Simulation summary

Compound & Space group & Case & Functional & Remark & Result \\
\hline
VLiRbKTe$_4$ & #82 & - & DFT (r2SCAN) & - & min. optical phonon freq. at Γ (imag. as negative) 16.82 1/cm \\
Ag$_4$CaP$_2$ & #65 & biaxial ε$_∥$ = +1.6%, (001) plane & DFT (PBEsol) & without LO-TO splitting & highest optical phonon frequency at Γ 384 1/cm \\
AuInSb$_2$ & #65 & - & TM & doubtful & average electron speed at the Fermi level 6.869 10⁵ m/s \\
InGaAsSb & Pmm2 & -4.5% uniaxial strain along [100], other dimensions held & DFT (r2SCAN) & - & min. optical phonon freq. at Γ (imag. as negative) 28.89 1/cm \\
Sr$_2$TeI$_2$ & #164 & biaxial ε$_∥$ = +2%, (0001) plane & r2SCAN+rVV10 & - & strain energy E$_s$ 3.596 meV per atom; mean biaxial stress (tension positive) 0.691 GPa \\
SrH$_4$O$_2$BrCl & #8 & - & vdW-DF-C09 & - & volume per atom 17 Å^3/atom \\
bismuth tellurobromide & #11 & - & MACE-MPA-0+D3(BJ) (machine-learned potential) & - & volume per atom 35 Å^3/atom \\
Mo3S3Se2Te & P3m1 & -0.8% uniaxial strain along [1-100] & rVV10 & - & strain energy E$_s$ 0.622 meV per atom; axial stress under uniaxial loading (tensile positive) -1.236 GPa \\
Ga$_2$InBAsP$_3$ & #8 & - & hybrid DFT (HSE06) & - & volume per atom 20 Å^3/atom \\
NbHfSc$_2$Ge$_2$ & #115 & - & hybrid DFT (HSE06) & - & c$_{33}$ 233.2 GPa; c$_{44}$ 67.85 GPa; Voigt-Reuss-Hill Poisson ratio ν$_{VRH}$ 0.269; longitudinal sound speed in the polycrystalline material 5.243 km s⁻¹; transverse sound velocity v$_t$ of the polycrystalline aggregate 2.948 km s⁻¹; Debye temperature from elastic wave velocities 361.1 K \\
V$_2$Ta$_3$CN$_4$ & #156 & - & hybrid DFT (HSE06) & - & theoretical VBM–CBM gap 0.0 eV \\
Hf$_4$N & #221 & -2.25% uniaxial deformation along [001] & HSE03 & - & volume per atom 18 Å^3/atom \\